Calculated properties

zinc-blende InP in F-43m, In on P's site, charge +1, spin 3/2, about Td symmetry, nucleus: In with 3 P at 2.54 Å and 1 In at 2.84 Å, 2.84 Å from the atom with the most spin, mean of 4 alike / HSE06 (remark: the isotropic part lacks core polarization) / principal ¹¹⁵In hyperfine coupling constant of smallest magnitude 72.2 MHz / principal ¹¹⁵In hyperfine coupling constant of intermediate magnitude 72.2 MHz / A(¹¹⁵In) principal value (largest in magnitude) 176 MHz
bixbyite indium oxide in Ia3̄, cubic, Tc_In center, charge +3, spin 1/2, on the In site with 6 O at a mean 2.19 Å, about C2 symmetry, nucleus: In with 5 O at 2.12 to 2.18 Å, 3.49 Å from the atom with the most spin, mean of 2 alike / HSE06 (remark: the isotropic part lacks core polarization) / principal ¹¹⁵In hyperfine coupling constant of smallest magnitude 31.1 MHz / principal ¹¹⁵In hyperfine coupling constant of intermediate magnitude 31.4 MHz / A(¹¹⁵In) principal value (largest in magnitude) 34.6 MHz